compound	case	method	remark	vacuum level with the adsorbate relative to that of the adsorbate-free surface [eV]
AlN(10-10) surface with every topmost Al capped by one NH2 and every topmost N by one H	adsorbed product of the step N-H* + MgCp2 → N-Mg(C5H5)* + CpH, areal coverage of 1.08 per square nanometer	r2SCAN on r2SCAN+rVV10 geometries	the product may have lower forms	0.51